DFT results

1. orthorhombic lithium nickel vanadate [Imma]: r2SCAN+U maximum local magnetic moment 1.68 Bohr magnetons, μ0M 0.00 T, energy by which FM order is favored over the best competing order -3 meV per magnetic atom
2. tetragonal B2Fe5Y [P4/mmm]: r²SCAN (remark: the magnetic order is undecided) maximum local magnetic moment 2.57 Bohr magnetons, μ0M 0.30 T, absolute DOS spin polarization at EF 12 %, energy by which FM order is favored over the best competing order -3 meV per magnetic atom
3. orthorhombic B2GeNi5O10 [Pmc21]: r2SCAN+U (remark: the magnetic order is undecided) maximum local magnetic moment 1.68 Bohr magnetons, μ0M 0.14 T, energy by which FM order is favored over the best competing order -22 meV per magnetic atom
4. Co3In2S2 [R-3m]: r²SCAN maximum local magnetic moment 0.96 Bohr magnetons, μ0M 0.00 T, absolute DOS spin polarization at EF 0.00 %, energy by which FM order is favored over the best competing order -8 meV per magnetic atom
5. orthorhombic BiCoHf [Pmma]: r2SCAN+rVV10 maximum local magnetic moment 1.10 Bohr magnetons, μ0M 0.00 T, absolute DOS spin polarization at EF 0.00 %, energy by which FM order is favored over the best competing order -17.2 meV per magnetic atom
6. tetragonal F6LiNiRh [P42nm]: r2SCAN+U maximum local magnetic moment 1.75 Bohr magnetons, μ0M 0.00 T, energy by which FM order is favored over the best competing order -2 meV per magnetic atom
7. hexagonal GaNTiV [P63mc]: r²SCAN maximum local magnetic moment 0.84 Bohr magnetons, μ0M 0.00 T, absolute DOS spin polarization at EF 0.00 %, energy by which FM order is favored over the best competing order -36 meV per magnetic atom
8. hexagonal MnRu3 [P63/mmc]: r²SCAN maximum local magnetic moment 3.27 Bohr magnetons, μ0M 0.25 T, absolute DOS spin polarization at EF 5 %, energy by which FM order is favored over the best competing order 171 meV per magnetic atom